First-principles data

Q: What does r2SCAN give for LaGaOS2 (Pbcm, #57)?
A: The band center of the strongest IR absorption is 334 1/cm, the highest infrared intensity among the vibrational modes is 471 km/mol, the ΣI_IR is 3217 km/mol and the wavenumber of the highest-lying longitudinal polar phonon is 703 1/cm.

Q: What does r2SCAN give for BiGaO3 (Cm, #8)?
A: The band center of the strongest IR absorption is 258 1/cm, the highest infrared intensity among the vibrational modes is 1024 km/mol, the ΣI_IR is 4350 km/mol and the wavenumber of the highest-lying longitudinal polar phonon is 698 1/cm.

Q: What does r2SCAN+U and HSE06 give for gamagarite (Ba2FeV2O8(OH))?
A: The band center of the strongest IR absorption is 3331 1/cm, the highest infrared intensity among the vibrational modes is 2469 km/mol, the ΣI_IR is 13480 km/mol and the wavenumber of the highest-lying longitudinal polar phonon is 3356 1/cm.

Q: What does r2SCAN give for Rh(SO4)F (P-1)?
A: The band center of the strongest IR absorption is 1051 1/cm, the highest infrared intensity among the vibrational modes is 1710 km/mol, the ΣI_IR is 6007 km/mol and the wavenumber of the highest-lying longitudinal polar phonon is 1171 1/cm.

Task: estimate the r2SCAN result for aluminum orthovanadate (AlVO4) (C222_1, #20).
Answer: band center of the strongest IR absorption 912 1/cm, highest infrared intensity among the vibrational modes 1891 km/mol, ΣI_IR 6839 km/mol and wavenumber of the highest-lying longitudinal polar phonon 1084 1/cm

Task: estimate the r2SCAN+U and HSE06 result for graftonite-type manganese(II) orthophosphate.
Answer: band center of the strongest IR absorption 1018 1/cm, highest infrared intensity among the vibrational modes 1611 km/mol, ΣI_IR 8515 km/mol and wavenumber of the highest-lying longitudinal polar phonon 1141 1/cm

Task: estimate the r2SCAN result for ZnTiSb2O6 (P1).
Answer: band center of the strongest IR absorption 514 1/cm, highest infrared intensity among the vibrational modes 1254 km/mol, ΣI_IR 9919 km/mol and wavenumber of the highest-lying longitudinal polar phonon 793 1/cm

Q: What does r2SCAN give for orthorhombic MgB12C2?
A: The band center of the strongest IR absorption is 970 1/cm, the highest infrared intensity among the vibrational modes is 478 km/mol, the ΣI_IR is 2507 km/mol and the wavenumber of the highest-lying longitudinal polar phonon is 1241 1/cm.

Q: What does r2SCAN give for huntite-type erbium aluminium borate?
A: The band center of the strongest IR absorption is 1268 1/cm, the highest infrared intensity among the vibrational modes is 5380 km/mol, the ΣI_IR is 17719 km/mol and the wavenumber of the highest-lying longitudinal polar phonon is 1467 1/cm.

Task: estimate the r2SCAN result for Berthollet's salt (KClO3) (Pnma, #62).
Answer: band center of the strongest IR absorption 963 1/cm, highest infrared intensity among the vibrational modes 614 km/mol, ΣI_IR 1485 km/mol and wavenumber of the highest-lying longitudinal polar phonon 1043 1/cm

Task: estimate the r2SCAN result for CaYO(BO3) (Pnma).
Answer: band center of the strongest IR absorption 1182 1/cm, highest infrared intensity among the vibrational modes 1118 km/mol, ΣI_IR 5515 km/mol and wavenumber of the highest-lying longitudinal polar phonon 1364 1/cm

Task: estimate the r2SCAN result for Sr2GeS8O28 (P2_1/c, #14).
Answer: band center of the strongest IR absorption 1358 1/cm, highest infrared intensity among the vibrational modes 1724 km/mol, ΣI_IR 21401 km/mol and wavenumber of the highest-lying longitudinal polar phonon 1439 1/cm

Q: What does r2SCAN+rVV10 and r2SCAN give for niobium(V) oxychloride (NbOCl3) (P-42_1m, #113)?
A: The band center of the strongest IR absorption is 649 1/cm, the highest infrared intensity among the vibrational modes is 3003 km/mol, the ΣI_IR is 3995 km/mol and the wavenumber of the highest-lying longitudinal polar phonon is 869 1/cm.

Task: estimate the r2SCAN result for thulium sesquisulfide (Tm2S3) (R-3c, #167).
Answer: band center of the strongest IR absorption 234 1/cm, highest infrared intensity among the vibrational modes 1019 km/mol, ΣI_IR 2576 km/mol and wavenumber of the highest-lying longitudinal polar phonon 340 1/cm

Q: What does r2SCAN give for La3CuSnS7 (P63)?
A: The band center of the strongest IR absorption is 224 1/cm, the highest infrared intensity among the vibrational modes is 1747 km/mol, the ΣI_IR is 4999 km/mol and the wavenumber of the highest-lying longitudinal polar phonon is 395 1/cm.

Q: What does r2SCAN give for Cu3TaSe3S (R3m, #160)?
A: The band center of the strongest IR absorption is 284 1/cm, the highest infrared intensity among the vibrational modes is 118 km/mol, the ΣI_IR is 258 km/mol and the wavenumber of the highest-lying longitudinal polar phonon is 411 1/cm.

Q: What does r2SCAN give for cobalt phosphosulphide (CoPS) (Pca2_1, #29)?
A: The band center of the strongest IR absorption is 399 1/cm, the highest infrared intensity among the vibrational modes is 324 km/mol, the ΣI_IR is 1279 km/mol and the wavenumber of the highest-lying longitudinal polar phonon is 497 1/cm.

Task: estimate the r2SCAN+rVV10 and r2SCAN result for ZrSnSe4 (Imm2, #44).
Answer: band center of the strongest IR absorption 174 1/cm, highest infrared intensity among the vibrational modes 577 km/mol, ΣI_IR 1339 km/mol and wavenumber of the highest-lying longitudinal polar phonon 298 1/cm

Task: estimate the r2SCAN result for Ba3Pb2(BO3)3Cl (C222_1, #20).
Answer: band center of the strongest IR absorption 1237 1/cm, highest infrared intensity among the vibrational modes 2674 km/mol, ΣI_IR 13877 km/mol and wavenumber of the highest-lying longitudinal polar phonon 1314 1/cm

Task: estimate the r2SCAN+rVV10 and r2SCAN result for Mg3CdTe4 (P-4m2).
Answer: band center of the strongest IR absorption 245 1/cm, highest infrared intensity among the vibrational modes 714 km/mol, ΣI_IR 1804 km/mol and wavenumber of the highest-lying longitudinal polar phonon 288 1/cm

Task: estimate the r2SCAN+U and HSE06 result for Sr2WMoO6 (P2_1/c, #14).
Answer: band center of the strongest IR absorption 604 1/cm, highest infrared intensity among the vibrational modes 2532 km/mol, ΣI_IR 11907 km/mol and wavenumber of the highest-lying longitudinal polar phonon 739 1/cm

Q: What does r2SCAN give for Sm3CuSiS7 (P63)?
A: The band center of the strongest IR absorption is 259 1/cm, the highest infrared intensity among the vibrational modes is 1467 km/mol, the ΣI_IR is 5131 km/mol and the wavenumber of the highest-lying longitudinal polar phonon is 570 1/cm.

Task: estimate the r2SCAN+rVV10 and r2SCAN result for C10H10BaO8S2 (C2/c, #15).
Answer: band center of the strongest IR absorption 3624 1/cm, highest infrared intensity among the vibrational modes 1920 km/mol, ΣI_IR 11020 km/mol and wavenumber of the highest-lying longitudinal polar phonon 3638 1/cm

Q: What does r2SCAN and HSE06 give for La2MgRuO6 (R-3)?
A: The band center of the strongest IR absorption is 361 1/cm, the highest infrared intensity among the vibrational modes is 2193 km/mol, the ΣI_IR is 9400 km/mol and the wavenumber of the highest-lying longitudinal polar phonon is 708 1/cm.

Q: What does r2SCAN+rVV10 and PBEsol give for CsGdHgSe3 (Cmcm, #63)?
A: The band center of the strongest IR absorption is 123 1/cm, the highest infrared intensity among the vibrational modes is 365 km/mol, the ΣI_IR is 961 km/mol and the wavenumber of the highest-lying longitudinal polar phonon is 200 1/cm.

Q: What does r2SCAN+U and HSE06 give for BaCo(SeO3)2 (Pnma, #62)?
A: The band center of the strongest IR absorption is 703 1/cm, the highest infrared intensity among the vibrational modes is 1133 km/mol, the ΣI_IR is 4776 km/mol and the wavenumber of the highest-lying longitudinal polar phonon is 828 1/cm.

Task: estimate the r2SCAN result for ZnAu2F8 (P2_1/c, #14).
Answer: band center of the strongest IR absorption 556 1/cm, highest infrared intensity among the vibrational modes 783 km/mol, ΣI_IR 2059 km/mol and wavenumber of the highest-lying longitudinal polar phonon 649 1/cm

Task: estimate the r2SCAN result for CaMg3O4 (Cmmm, #65).
Answer: band center of the strongest IR absorption 288 1/cm, highest infrared intensity among the vibrational modes 1105 km/mol, ΣI_IR 5130 km/mol and wavenumber of the highest-lying longitudinal polar phonon 682 1/cm

Q: What does r2SCAN+rVV10 and r2SCAN give for AgMgGaSe3 (Cm)?
A: The band center of the strongest IR absorption is 271 1/cm, the highest infrared intensity among the vibrational modes is 267 km/mol, the ΣI_IR is 1240 km/mol and the wavenumber of the highest-lying longitudinal polar phonon is 333 1/cm.

Task: estimate the r2SCAN result for Ag2AuGaF6 (C2/m, #12).
Answer: band center of the strongest IR absorption 492 1/cm, highest infrared intensity among the vibrational modes 571 km/mol, ΣI_IR 2016 km/mol and wavenumber of the highest-lying longitudinal polar phonon 566 1/cm

Q: What does r2SCAN give for pyrite-type platinum dinitride?
A: The band center of the strongest IR absorption is 625 1/cm, the highest infrared intensity among the vibrational modes is 413 km/mol, the ΣI_IR is 705 km/mol and the wavenumber of the highest-lying longitudinal polar phonon is 654 1/cm.

Q: What does r2SCAN+U and HSE06 give for Cr2(PO4)Br (P2_1/c, #14)?
A: The band center of the strongest IR absorption is 931 1/cm, the highest infrared intensity among the vibrational modes is 888 km/mol, the ΣI_IR is 4945 km/mol and the wavenumber of the highest-lying longitudinal polar phonon is 1222 1/cm.